Computed values

[HSE06 hybrid DFT] 4H-silicon carbide (P6_3mc), Al_Si-C_Si, 4H polytype, charge 0, spin 1/2, on the quasi-cubic site of Si and the quasi-cubic site of Si, about C1 symmetry, nucleus: C with 4 Si at 1.88 to 1.90 Å, 2.99 Å from the atom with the most spin: ¹³C Fermi contact term a = 9.51 MHz, ¹³C anisotropic hyperfine parameter b (A∥ = a + 2b) = 9.16 MHz, net unpaired spin inside the atomic Voronoi polyhedron = 0.081 electrons, net s-electron spin within the atom's projector augmented-wave sphere = 0.003 electrons, p contribution to the site's PAW-sphere spin magnetisation = 0.050 electrons
[HSE06-D3(BJ)//r²SCAN+rVV10] β-Si3N4(0001) with respective NH2 and NH surface densities of 6.0 and 6.0 nm⁻², reaction N-SiH2(NEt2)* + NH3 + NH3 → N-SiH2(NH2)* + HNEt2 + NH3 (co-reactant's ligand exchange; following N-H* + SiH2(NEt2)2 → N-SiH2(NEt2)* + HNEt2; the grafted Si is bonded to one NH of the surface), simulation cell of area 1.50 nm² (remark: not checked against measurements): pre-reaction co-adsorption energy of both molecules, negative if bound = -0.70 eV, reaction energy after byproduct desorption, relative to the separated reactants = 0.15 eV, reaction energy ΔE from non-interacting reactants to adsorbed products, desorption not included = -0.63 eV, desorption energy of both gaseous products = 0.77 eV
[r²SCAN on HSE06 geometries] corundum (aluminum oxide), Hf_Al-Hf_Al, charge 0, spin 1, about Ci symmetry, nucleus: O with 3 Al at 1.84 to 2.11 Å and 1 Hf at 2.11 Å, 2.11 Å from the atom with the most spin, mean of 2 alike (remark: the ground state is unsure; in a test radical the isotropic part was over 25% off the all-electron value): ¹⁷O A_iso = -3.83 MHz, ¹⁷O anisotropic hfi parameter (A∥ − a)/2 = -2.29 MHz
[rev-vdW-DF2//r²SCAN+rVV10] octafluorocyclobutane adsorbed on fluorinated bixbyite In2O3(111), with 3.4 bridging F per nm², 0.56 intact molecules per nm² (remark: not checked against measurements): E_slab+ads − E_slab − E_ads,free = -0.35 eV
[LDA on r²SCAN+rVV10 geometries] short-circuited Mo(110)/Hf0.5Zr0.5O2(001)/Mo(110) capacitor with a polar Pca2_1 film, 8 cation monolayers, chemically ordered alloy, epitaxially strained bcc Mo, ideal abrupt monodomain, nonpolar reference cubic fluorite, W substituted for the electrode metal in the plane next to the film at the top interface, P pointing toward the bottom, away from the top interface (remark: the same calculation in HSE06 missed its lab check): electron Schottky barrier height with polarization pointing away from the interface = 1.22 eV, electron barrier height for polarization directed toward the interface = 1.30 eV, hole barrier height for polarization directed away from the interface = 2.76 eV, EF − EV at the interface that the polarisation points towards = 2.68 eV
[rev-vdW-DF2] HCN* → CH* + N* on Si-terminated NbSi2(10-12) with 3.9 Si/nm² preadsorbed, A = 1.53 nm² (remark: not checked against measurements; the surface itself rearranges; an adsorbed state may be short-lived; the search may have missed a lower arrangement of the layer): surface reaction energy ΔE, each adsorbate in its own cell = -0.97 eV
[HSE06 on r²SCAN+rVV10 geometries] monoclinic (P21/c) Hf0.5Zr0.5O2 with Ba on 6.25% of the cation sites and Nb on 12.5% of the cation sites, stress-free, one quasi-random Hf13Zr13Nb4Ba2O64 cell (remark: not checked against measurements; the monoclinic phase is strongly distorted): E_HOMO − E_HOMO(polar Pca2_1 phase), anion-aligned = -0.22 eV, conduction band minimum relative to that of the polar Pca21 phase (aligned at the anions) = 0.16 eV
[LC-ωPBE-D3(BJ)/SMD//B3LYP-D4] OH⁻ cleavage of the Si-O bond in Si(OSiH3)2(OH)-OH, a cluster model of SiO2, in aqueous solution, associative attack at 1 molar etchant, with 3 more water molecules included explicitly (remark: this method missed its lab check): ΔGRC relative to isolated reactants (T = 25 °C) = -8.6 kJ mol⁻¹, G_rel of the Si–O bond-forming, H-transfer transition state TS1 (25 °C, zero at separated reactants) = 50.7 kJ mol⁻¹, Gibbs energy of the addition intermediate at 25 °C measured from the isolated reactants = 13.9 kJ mol⁻¹, free energy of the second transition state (Si–O bond breaking and hydrogen transfer) with respect to the isolated reactants at 25 °C = 49.8 kJ mol⁻¹, G(product complex) − G(separated reactants) at 25 °C = -5.7 kJ mol⁻¹
[r²SCAN on r²SCAN+rVV10 geometries] non-crystalline Ta3N5, one Ar atom, lowest-energy interstitial site of one cell, centre 2.61 Å from the nearest pristine host atom, shortest contact with the host Ar···N 2.70 Å (remark: not checked against measurements; a learned potential made the glass; bonds of the glass change): solution energy (relative to the free gas, negative if bound) = 1.53 eV
[HSE06-D3(BJ)//r²SCAN+rVV10] bulk crystalline MnCl2 (R-3m), etch reaction MnCl2(s) + SMe2(g) → MnCl2(SMe2)(g) (remark: only r2SCAN+rVV10 has a lab check's verdict): energy change of the overall reaction per etched atom = 1.47 eV
[r²SCAN on HSE06 geometries] HfO2 (Pca21), Ti on Hf's site next to a vacancy of O, charge +1, spin 1/2, on the O site with 4 Hf at a mean 2.18 Å, about C1 symmetry, nucleus: O with 3 Hf at 2.03 to 2.13 Å, 2.99 Å from the atom with the most spin (remark: the electron may be partly the host's own): nuclear quadrupole coupling constant of ¹⁷O = 1.57 MHz, net unpaired spin inside the atomic Voronoi polyhedron = 0.005 electrons
[r2SCAN meta-GGA] amorphous Ga-Zn mixed oxide with a molar Ga-to-Zn ratio of 1:5, O atom (bonded to 1 Ga and 2 Zn; 2.83 Å from the defect) at interstitial H (charge +1; as a hydroxyl; nearest metals Zn at 2.5 Å, Ga at 2.5 Å, Zn at 2.5 Å, Zn at 2.6 Å and Zn at 2.7 Å) (remark: not checked against measurements; a learned potential made the glass; without the cell's charged background, about 0.2 eV higher per unit of positive charge; with the core hole its sign may differ): initial-state oxygen 1s core-electron binding energy minus its mean value in the film without defects = -0.25 eV, initial-state ΔBE(O 1s) vs. the same atom without the defect = 0.22 eV
[optB86b-vdW] a bilayer of GaSe-type GaInTe2 (Te-In-Ga-Te from the bottom) on GaSe-type GaInTe2 (Te-Ga-In-Te from the bottom) midway between AbbA BaaB and AbbA CbbC stacking, sites lettered from the bottom, anions in capitals (remark: not checked against measurements; sensitive to the choice of valence shells): energy vs. the AbbA BaaB stacking = 20.59 meV per unit cell, d_int (distance between the layers' facing atomic planes) = 3.448 Å
[LAK on r²SCAN geometries] amorphous Ga-Zn mixed oxide with a molar Ga-to-Zn ratio of 2:1, O atom (bonded to 2 Ga and 1 Zn; 2.89 Å from the defect) at an O vacancy (charge 0; the missing O was bonded to 2 Ga and 1 Zn; nearest metals Ga at 1.5 Å, Ga at 1.6 Å, Zn at 2.4 Å, Zn at 3.1 Å and Ga at 3.2 Å) (remark: such values missed their lab check; a learned potential made the glass): ¹⁷O QCC (C_Q) = 4.68 MHz
[r²SCAN+rVV10//rev-vdW-DF2] the reaction Ir(acac)(CO)2* → Ir(CO)2* + acac* on Ir(111) precovered with 7.4 O per nm², 1.61 nm² cell, acac: acetylacetonate (remark: the same calculation in rev-vdW-DF2 missed its lab check on clean surfaces' barriers; the barrier may be far too high, as the path may not begin at the reactant's lowest pose; DFT didn't follow the whole path): activation energy (Ea) relative to the adsorbed reactant state = 1.55 eV, transition-state energy relative to the gas-phase reactant = -0.89 eV, change in apparent activation energy relative to the clean surface, both measured from the gas phase = 1.51 eV
[HISS] zinc telluride, Cl_Te, M_tot = 1 μ_B at q = 0, M_tot = 0 μ_B at q = -1 (remark: one charge is never the lowest (negative U)): configuration coordinate displacement ΔQ for the 0/-1 transition = 16.52 amu^½ Å, peak atomic displacement for the 0/-1 charge-state pair = 1.36 Å
[HSE06 on r²SCAN geometries] amorphous In-Ga mixed oxide with a molar In-to-Ga ratio of 2:1, O atom (bonded to 2 In and 1 Ga; 3.71 Å from the defect) at interstitial H (charge -1; as a hydroxyl; nearest metals Ga at 2.4 Å, In at 2.5 Å, In at 2.7 Å, In at 2.7 Å and In at 2.8 Å) (remark: such values missed their lab check; a learned potential made the glass; metals trap two of the electrons, and in HSE06 such forms are almost never as stable as charge +1): ¹⁷O QCC (C_Q) = -4.49 MHz
[r2SCAN meta-GGA] NiSi2 (Fm-3m), Rh migration by the vacancy mechanism, on Ni's site, paired with a vacancy of Ni: QTAIM (Bader) net atomic charge of Rh at the saddle point = -0.87 e, μ(Rh) at the transition state = 0 μB, relaxation volume at the saddle point = 4.6 Å^3, minimum Rh-Si distance at the transition state = 2.33 Å, minimum Rh-Ni distance at the transition state = 2.73 Å
[PBEsol ΔSCF on r²SCAN+rVV10 geometries] SiO2(101) (α-cristobalite, single SiOH: 4.9 nm⁻²), surface O atom (bonded to H and Si, and to Ga of the adsorbate; donating an H bond to O; level with the adsorbate-free surface's top heavy atom) beside intact adsorbed Ga2Cl6, coverage = 0.61/nm2 (remark: its lab check passed, but had no case like this; partly dissociated, with a bond stretched by over 18%): binding energy Eb of the oxygen 1s level with respect to the vacuum level of the surface without adsorbates (calibrated to one measured line) = 539.87 eV, XPS chemical shift of O 1s from the substrate component = 1.93 eV
[r²SCAN on r²SCAN+rVV10 geometries] (001)-oriented anatase TiO2 after surface hydroxylation (4.7 × 10¹⁴ terminal OH groups/cm²), surface Ti atom (bonded to 5 O, and to S of the adsorbate; 1.6 Å below the adsorbate-free surface's top heavy atom) beside intact adsorbed HexSH, coverage = 0.78/nm2 (remark: the real surface's full reconstruction is left out): Bader charge on Ti in the ground state = 2.29 e, Bader charge of Ti with the core hole (hole charge included) = 2.08 e
[r²SCAN+rVV10//rev-vdW-DF2] Cp adsorbed on Si-terminated PtSi(011) (axes b < a < c) precovered with 15.8 Si per nm², A = 1.58 nm² (remark: the same calculation in rev-vdW-DF2 missed its lab check on clean surfaces; the search may have missed a lower arrangement of the layer): formation energy ΔEf with respect to gaseous CH4 and H2 = 5.47 eV, change in E_ads with respect to the pristine surface (positive = less strongly bound) = 0.20 eV
[DFT (PBEsol)] Mo(110) (clean), band of the B-F stretch of F bonded to B (one mode per cell) at the reacting site before the step F* + BF2* → BF3 (earlier: BF3 dissociates at its bond to F), simulation cell of 1.1 nm² (remark: not checked against measurements): per-cell infrared absorption intensity for light polarized normal to the surface = 77 km/mol
[RPBE//rev-vdW-DF2] SiH2Cl2 adsorbed on Si-terminated IrSi(011) (axes b < a < c) precovered with 10.2 F per nm², 1.57 nm² cell (remark: the same calculation in rev-vdW-DF2 missed its lab check on clean surfaces; the surface itself rearranges; the layer rearranges into a lower form than its reference; an adsorbed state may be short-lived; it may split as it lands; the layer has a lower arrangement that the search missed; the search may have missed a lower arrangement of the layer; may include a further rebuilding of the surface): chemisorption or physisorption energy (negative if bound) = 0.93 eV
[TASK on r²SCAN geometries] wurtzite CdSe (P63mc) with In on 6.25% of the Cd sites (1.1×10²¹ cm⁻³), periodic array of neutral dopants, at the undoped r2SCAN+rVV10 lattice, no spin-orbit coupling (remark: the same calculation in HSE06 missed its lab check): calculated Eg(charged) − Eg(neutral) for the undoped host with as many extra electrons in jellium = -0.087 eV, optical band gap widening (undoped host, same electron concentration, jellium background) = 1.340 eV, optical effective mass of the undoped host with the same number of electrons added in a jellium background = 0.468 m0, unscreened plasma energy ħω_p of the undoped host at the same electron density in jellium = 1.80 eV
[optB88-vdW//rev-vdW-DF2] the reaction SiH2Cl2* → SiHCl2* + H* on Si-terminated MnP-type RhSi(011) (axes b < a < c) precovered with 10.1 F per nm², 1.58 nm² cell (remark: the same calculation in rev-vdW-DF2 missed its lab check on clean surfaces' barriers; the layer has a lower arrangement that the search missed; the surface itself rearranges; counts from the reactant's rearranged layer; may include a further rebuilding of the surface; it binds differently on the clean surface): change in apparent activation energy relative to the clean surface, both measured from the gas phase = 0.07 eV
[r²SCAN+rVV10] Pca2₁ Hf0.5Zr0.5O2 with 3.12% Ba on cation sites, compensated by vacancies on 1.56% of O sites, (111) film, -2% biaxial strain, Zr16Hf15BaO63 SQS cell, homogeneous polarization switching via Pbcm with O crossing the cation planes: mean anion–cation relative displacement = 0.630 Å, effective charge of an anion over its travel = -2.04 e
[TASK on r²SCAN geometries] heavily boron-doped In2O3 (Ia-3) with 6.25% indium-site substitution (1.9×10²¹ cm⁻³), neutral dopant in a periodic supercell, site coordinated by 6 O, undoped r2SCAN lattice parameters, site symmetry 1, without SOC (remark: not checked against measurements; another form is close in energy, and other methods may prefer it; other states lie between the host-like edges): calculated energy gap between the highest occupied and lowest unoccupied bands of the doped cell on the k-point mesh = 2.362 eV
[r²SCAN on HSE06 geometries] wurtzite AlN (P63mc), Ir on Al's site, charge -1, spin 3/2, about C3v symmetry, nucleus: Ir with 4 N at 2.10 to 2.14 Å, part of the defect and with the most spin: net unpaired spin inside the atomic Voronoi polyhedron = 1.874 electrons
[r²SCAN+rVV10] 3.3 HBr nm⁻² on initially bare hexagonal La2O3(0001), cell area 1.20 nm² (remark: a rebuilt layer, which a real surface needn't reach; from a provisional projection): back-bond strength as mean ICOHP before modification, La–O bonds that stay intact at surface La bonding to 1 added Br = -3.17 eV, mean ICOHP of the intact La–O back bonds after modification, for surface La bonded to 1 added Br = -3.40 eV
[r2SCAN meta-GGA] interstitial Tl in p-OSG (SiCOH), CH3/Si = 2/3, lowest-energy site per supercell, averaged over supercells (remark: not checked against measurements; the glass is a bond-switching model; inside a band): ε(+2/+1) − Ev = -0.97 eV
[B3LYP-D4/C-PCM] H3O⁺-promoted hydrolysis in water of the Ti-O bond in TiF3-OSi(OH)3, a cluster model of titanium silicate, hydrolysis reaction, 3 additional explicit waters, etchant concentration 1 mol/L (remark: this method missed its lab check; the metal has fewer neighbors than in many solids, so may react far more easily than its film; the metal may hold too few waters; ωB97M-V's barriers on metals are below measured ones; forms with a further bridge, which can be much lower, were left out): rise in G at 25 °C evaluated between the same two points as the ωB97M-V barrier = 45.2 kJ mol⁻¹
[DD-RSH-CAM] YAl3N4 (Cm), K_Al, chemically ordered alloy, 2a site, 4 N neighbors, mean bond length 1.95 Å: ε(+4/+3) − Ev = 1.54 eV, Ec − ε(+4/+3) = 2.72 eV, ε(−1/−2) − Ev = 2.07 eV, Ec − ε(−1/−2) = 2.19 eV